{"compound": "a-InGaZnO₄ at a low density of 5.53 g/cm³", "system": "O atom (bonded to 1 In, 1 Ga and 1 Zn; to 1 In, 1 Ga and 2 Zn without the defect; 2.98 Å from the defect) at an O vacancy (charge +2; the missing O was bonded to 2 In and 1 Ga; nearest metals In at 2.4 Å, In at 2.5 Å, Ga at 2.9 Å, Ga at 3.0 Å and Zn at 3.1 Å)", "method": "DFT-r2SCAN", "remark": "not checked against measurements; a learned potential made the glass; without the cell's charged background, about 0.2 eV higher per unit of positive charge; with the core hole its sign may differ", "initial-state O 1s binding-energy shift (relative to its element's mean in the defect-free film) [eV]": 0.25, "initial-state O 1s binding-energy shift (relative to the same atom without the defect) [eV]": 0.32}
{"compound": "non-crystalline In–Ga–Zn oxide with [In]:[Ga]:[Zn] = 5:1:3", "system": "O atom (bonded to 2 In and 2 Zn; 3.02 Å from the defect) at an O vacancy holding one H (charge -1; as H on metal; the missing O was bonded to 3 In and 1 Zn; nearest metals In at 1.9 Å, Zn at 2.3 Å, In at 2.3 Å, In at 2.5 Å and In at 3.7 Å)", "method": "DFT-r2SCAN", "remark": "not checked against measurements; a learned potential made the glass; it may ionize in a larger cell; metals trap two of the electrons, and in HSE06 such forms are almost never as stable as charge +1; without the cell's charged background, about 0.2 eV higher per unit of positive charge; with the core hole its sign may differ", "initial-state O 1s binding-energy shift (relative to its element's mean in the defect-free film) [eV]": -0.34, "initial-state O 1s binding-energy shift (relative to the same atom without the defect) [eV]": -0.02}
{"compound": "non-crystalline In–Ga–Zn oxide with [In]:[Ga]:[Zn] = 4:2:3", "system": "O atom (bonded to 3 In; 3.08 Å from the defect) at interstitial H (charge +1; as a hydroxyl; nearest metals Zn at 2.3 Å, In at 2.6 Å, In at 2.6 Å, Zn at 2.6 Å and In at 3.0 Å)", "method": "DFT-r2SCAN", "remark": "not checked against measurements; a learned potential made the glass; the structure isn't a minimum in HSE06; includes a lasting rearrangement of the glass; without the cell's charged background, about 0.2 eV higher per unit of positive charge; with the core hole its sign may differ", "initial-state O 1s binding-energy shift (relative to its element's mean in the defect-free film) [eV]": -0.49, "initial-state O 1s binding-energy shift (relative to the same atom without the defect) [eV]": -0.01}